Computed values

BaCaSr2Au8 (C2/m, no. 12) | r2SCAN+D3(BJ)-ATM (remark: doubtful: the cell and its end members may not have kept one structure) | alloy formation enthalpy from the Immm parent compounds BaSrAu4 and CaSrAu4 10.47 meV/atom
Sn3Ge (C2/m) | r²SCAN | E_f 0.07 eV/atom
Cu2HgGeS2Te2 (C2, no. 5) | r²SCAN | E_f -0.25 eV/atom
AlAsO4 (I-4, no. 82), (001)-plane biaxial strain: +3%, cell clamped out of plane | PBEsol | strain energy Es 3.895 meV/atom | average in-plane stress (tensile positive) 1.264 GPa